First-principles data

formula; symmetry; system; functional; remark; result
cubic Cs₂LuAgCl₆; Fm-3m, #225; neutral Va_Cs center, 40-atom cell, chemical potentials of the pure elements; MS0; doubtful: it includes the strain energy of another functional's geometry; E_form 5.1 eV
Mo6GaSi; Pm-3; W substituting for Mo, 1 in 24; PBEsol; -; DOS within ~0.4 eV of E_F 0.462 states/eV per atom
BaSiF6; Fm-3m; (001) surface, 12.8 Å film; PBEsol; -; ionization potential (IP) 8.3 eV
Ba₃Ag₅; -; (110) film, thickness ≈ 9 Å; PBEsol; -; "length of lattice vector a 6.284 Å; b-axis lattice constant 16.34 Å; mean nearest-neighbour distance 2.939 Å; geometric thickness (center to center of the outermost atoms) 7.879 Å"
orthorhombic ZrSnS₃Se; Imm2, #44; Pb_Sn center, substituted fraction x = 1/4; HSE06; -; substitutional energy 1.2 eV
tetragonal Sc₄SiTe₃; I4/mmm, #139; (100) face, film thickness 5.7 Å; r2SCAN; -; surface energy σ 0.4 J/m²
orthorhombic Na₂SnBr₄; Cmmm, #65; In_Sn center, substituted fraction x = 1/4; AM05; -; "net spin magnetic moment per cell 1 μ_B; largest atomic spin magnetic moment 0.384 μ_B"
trigonal YTlGeBr₆; P312, #149; -; optB86b-vdW; -; "calculated largest gap near E_F 3.272 eV; calculated highest occupied to lowest unoccupied eigenvalue gap 3.272 eV"